Computed values

We ran DFT (LDA) on a neutral missing Si atom (next to 1 Ge and 3 Si) in trigonal GeSi2 (P3m1) (24-atom simulation cell, Ge-rich chemical potentials) (remark: doubtful: it includes the strain energy of another functional's geometry) and found that its formation energy is 3.10 eV.